DFT results

crystal  symmetry  case  method  mean electronic relative permittivity  long-wavelength refractive index (mean over directions)  expt.
hafnium orthosilicate  F-43m  uniaxial [110] strain of -2.4%  PBEsol  2.258  1.503  unstrained HfSiO4 (phase not stated): electronic permittivity 3.8